DFT results

1. hexagonal Pd1 Se2 Zr6 (space group P-62m), at 15 gigapascals: r2SCAN electronic density of states near the Fermi level (within about 0.2 eV) 0.479 states/eV per atom
2. Y4LuSb5 (space group I4/m): PBEsol electronic density of states near the Fermi level (within about 0.2 eV) 0.155 states/eV per atom